DFT results

rhombohedral AgIn4SbSe8 [#160], neutral Sb on the In site (4-fold site), 28-atom cell, chemical potentials of the pure elements by HSE06 (remark: doubtful: it includes the strain energy of another functional's geometry) → defect formation energy 1.35 eV
orthorhombic Sr2Au4Ga3Al [#21], Ag-for-Au substitution (site 3 of 3), on 1 of 12 sublattice sites by r2SCAN → length of lattice vector a 6.285 Å, length of lattice vector b 6.338 Å, unit-cell parameter c 10.70 Å, average bond length at the dopant site (5 nearest neighbors) 2.652 Å, volumetric strain based on volume per atom 0.158 %